Q: What does GW (G0W0@PBE) give for InGa3O6 in R3?
A: The theoretical band gap is 3.70 eV.
Experiment gives (In0.25Ga0.75)2O3 (alloy) a band gap of 4.55 eV (PLD film).

Task: estimate the PBEsol result for the (100) facet of WMoSi4 in #12 (3.9 Å thick film).
Answer: density of states within about 0.2 eV of the Fermi level 1.145 states/eV per atom

Q: What does PBEsol give for Ga4PN3 in #156 (remark: doubtful: it includes the strain energy of another functional's geometry)?
A: The formation energy is -0.37 eV per atom.

Q: What does PBEsol give for a (101) film of Hg (about 12 Å thick, with Zn for the outermost Hg)?
A: The theoretical band gap is 0.00 eV.

Q: What does RPBE give for the (110) surface of rock-salt ScN in Fm-3m (11.1 Å film)?
A: The density of states within about 0.2 eV of the Fermi level is 0.062 states/eV per atom.

Q: What does PBE give for TaVN in P4/nmm?
A: The density of states within about 0.2 eV of the Fermi level is 0.493 states/eV per atom, the shear modulus (Hill average) is 150.8 GPa, the Young's modulus (Hill average) is 383.1 GPa, the elastic constant C11 is 497.5 GPa, the elastic constant C12 is 212.8 GPa and the elastic constant C13 is 166.5 GPa.

Q: What does PBE+D3(BJ) give for an isolated sheet of Re3Se4Cl in #2 (1-layer)?
A: The electron affinity is 5.13 eV.

Task: estimate the vdW-DF-cx result for an As atom occupying a Se lattice site (As_Se) in Hg4Te3Se in #215 (1 in every 4 substituted) (remark: doubtful: it includes the strain energy of another functional's geometry).
Answer: substitution energy 1.05 eV

Q: What does PBE give for Hg substituting for Li in LiF in I4/mmm (under +0.5% of biaxial strain in the (001) plane, 1 in 16)?
A: The net spin moment of the cell is 1 μB and the largest spin moment on one atom is 0.220 μB.

Q: What does rVV10 give for TiSnSe4 in #10?
A: The volume is 25.2 Å³ per atom.

Q: What does vdW-DF-cx give for In8AlGaP2As8 in #6 (remark: doubtful: it includes the strain energy of another functional's geometry)?
A: The energy of mixing from In4AlPAs4 and In4GaPAs4 in the R3m structure is 0.577 meV/atom.

Q: What does PBE give for a neutral H interstitial in Ti3Pt in Pm-3n (32-atom cell, Ti-rich)?
A: The formation energy is -0.51 eV.

Task: estimate the PBEsol result for Ca2GeSn3O6 in #8.
Answer: mean distance from Ca to its 4 nearest neighbours 2.257 Å and mean distance from Ge to its 4 nearest neighbours 2.037 Å

Task: estimate the rSCAN result for the (110) facet of zinc-blende tin carbide (H-capped slab of thickness 8.9 Å).
Answer: electron affinity 2.63 eV

Task: estimate the PBE+D3(BJ) result for LuGaO3 in #161.
Answer: electron effective mass 0.35 electron masses

Q: What does LDA give for the (0001) facet of Al2Cu in #164 (12.4 Å thick film)?
A: The density of states within about 0.2 eV of the Fermi level is 0.418 states/eV per atom.

Task: estimate the HSE06 result for HfSnS4 in #156.
Answer: theoretical widest gap near the Fermi level 1.935 eV and theoretical gap between filled and empty levels 1.935 eV

Task: estimate the SevenNet-l3i5 (machine-learned potential) result for neutral Pt on the Pd site (Pt_Pd) in L10 PdPt (32-atom cell, Pt-rich growth conditions).
Answer: formation energy -0.08 eV

Q: What does PBEsol give for a Cu atom occupying a Hf lattice site (Cu_Hf) in t-hafnium oxide (1 in every 8 substituted)?
A: The lattice constant a is 3.561 Å, the lattice constant c is 5.035 Å, the mean distance from the doped site to its 8 nearest neighbours is 2.220 Å and the change in volume per atom is -1.373 %.

Task: estimate the HSE06 result for the (11-20) facet of InGaSb2 in #156 (6.7 Å thick film).
Answer: electron affinity 4.24 eV

Task: estimate the PBE result for the (100) facet of YSc5N6 in #12 (14.6 Å thick film).
Answer: electron affinity 3.33 eV

Q: What does LDA give for the (110) facet of B2 FeCo (4.0 Å thick film)?
A: The density of states within about 0.2 eV of the Fermi level is 0.796 states/eV per atom, the spin polarisation near the Fermi level is -59.30 % and the largest spin moment on one atom is 2.910 μB.

Q: What does r²SCAN give for a neutral N vacancy (site 1 of 6) in Sc8InGaAl2N12 in P-1 (24-atom cell)?
A: The mean outward shift of the defect site's first shell of neighbours is 0.046 Å and the largest shift of a host atom is 0.278 Å.

Task: estimate the PBEsol result for a Nb atom occupying a Ti lattice site (Nb_Ti) in HfTiS4 in #164 (1 in every 4 substituted) (remark: doubtful: it includes the strain energy of another functional's geometry).
Answer: substitution energy 0.94 eV